Calculations on the copper(110) surface (5.0 Å slab) with revPBE yield a calculated E<sub>gap</sub> of 0.00 eV. In the lab, bulk Cu (Fm-3m) shows a band gap of 0 eV (a metal, no gap).
Calculations on the GaAl<sub>3</sub>PAs<sub>3</sub>(11-20) surface (space group R3m, #160) (10.0 Å slab) with DFT-PBE yield a surface energy γ of 0.70 J m⁻².
With r²SCAN+rVV10, we obtain for the marcasite-type copper diselenide(100) surface (15.0 Å slab) an electron work function of 5.22 eV.
Calculations on InB<sub>2</sub>Al<sub>3</sub>N<sub>6</sub> (space group P1, #1) with HSE06@PBE (remark: doubtful: the cells may differ in a second way, such as a distortion that only some of them made, so their differences needn't come from the stated change) yield a calculated E<sub>gap</sub> of 3.94 eV.
With PBE+D3(BJ), we obtain for MgZnCl4 (space group C2/m) a low-frequency dielectric constant of 7.3.
Calculations on AlInGa4Sb6 (space group Cm) with MACE-MPA-0+D3(BJ) (machine-learned potential) yield a heat of formation of -0.09 eV per atom.
With DFT-PBE, we obtain for the TiTaCN(11-20) surface (space group R3m, #160) (4.6 Å slab) an electron work function of 3.55 eV.
With DFT-r2SCAN, we obtain for the CoNiGe<sub>2</sub>Si<sub>2</sub>(11-20) surface (space group R3m, #160) (3.9 Å slab) an electron work function of 4.65 eV.
With PET-MAD-S 1.6 (machine-learned potential), we obtain for Ga2Al2SbAs3 (space group R3m) a heat of formation of -0.45 eV per atom.
Calculations on the WMoO<sub>4</sub>(010) surface (space group Cmmm, #65) (10.5 Å slab) with DFT-PBEsol yield a DOS within ~0.2 eV of E<sub>F</sub> of 0.370 states/eV per atom.
With DFT (LDA), we obtain for the ilmenite nickel titanate(0001) surface (13.6 Å slab) a net magnetic moment μ of 0.38 μB per atom.
With DFT-PBE, we obtain for MgZn<sub>4</sub>S<sub>5</sub> (space group R3m, #160) a heat of formation of -0.92 eV per atom.